First-principles data

Crystal  Symmetry  Case  Theory  Result
Ca2PtPd3Si4  P-4m2  neutral calcium-on-palladium antisite defect (Ca(Pd)) (4-fold site), 40-atom supercell  r2SCAN meta-GGA  average displacement of first-nearest-neighbor atoms away from the defect site 0.281 Å; largest host-atom relaxation distance 0.285 Å
CsMnF4  P4/n  cadmium substituting for manganese (Cd(Mn)), 1-in-4 replacement  r2SCAN meta-GGA  substitution energy 2.54 eV
Y3GeTe2  Immm  neutral Y vacancy (site 1 of 2), 30-atom cell  r2SCAN meta-GGA  average displacement of first-nearest-neighbor atoms away from the defect site 0.060 Å; largest host-atom relaxation distance 0.193 Å
Ni5Zn2As  I4/mmm  (100) surface, 7.2 Å film  GGA-PBEsol  vacuum work function 4.77 eV
Rb2KPdF6  I4/m  neutral Rb vacancy, 30-atom cell, from the pure elements  r²SCAN+rVV10  formation energy 4.04 eV
TaIr3Al2  P4/mmm  neutral tantalum vacancy (V(Ta)), 24-atom supercell  optB86b-vdW  DOS within ~0.4 eV of EF 0.400 states/eV per atom
Au3Cu  Pmmm  (110) facet, t_film = 4.1 Å  r2SCAN meta-GGA  vacuum work function 5.24 eV
ordered Sn0.4Si0.2Ge0.4  C2/m  (110) facet, t_film = 9.7 Å  HSE06 hybrid DFT  calculated bandgap 0.00 eV